Computed values

SnS-type monolayer SnS (with -2% strain applied along armchair at constant zigzag lattice parameter, initialized polar and then relaxed) was studied in LDA (remark: not checked against measurements; it has no polar well), where its lattice constant along the armchair axis equals 3.947 Å, its lattice constant along the zigzag axis equals 4.001 Å, its thickness between its outer atomic planes equals 2.96 Å, its polar displacement of the metals along the armchair axis equals -0.002 Å, its 2D stress along the armchair axis (positive if tensile) equals -0.53 N/m and its 2D stress along the zigzag axis (positive if tensile) equals -0.19 N/m. monolayer SnTe in the SnS structure (under -1% biaxial strain, relaxed from a polar initial structure) was studied in r2SCAN+rVV10 (remark: not checked against measurements), where its lattice constant along the armchair axis equals 4.559 Å, its lattice constant along the zigzag axis equals 4.456 Å, its thickness between its outer atomic planes equals 3.08 Å, its polar displacement of the metals along the armchair axis equals 0.168 Å, its in-plane 2D polarization equals 187 pC/m and its effective charge of a metal atom over its polar displacement equals 7.1 e. Within r2SCAN+rVV10, an SnS-type monolayer of GeS (at -2% biaxial strain, relaxed from a polar start) (remark: not checked against measurements) is found to have a lattice constant along the armchair axis of 4.504 Å, a lattice constant along the zigzag axis of 3.464 Å, a thickness between its outer atomic planes of 2.63 Å, a polar displacement of the metals along the armchair axis of 0.634 Å, an in-plane 2D polarization of 560 pC/m and an effective charge of a metal atom over its polar displacement of 4.3 e.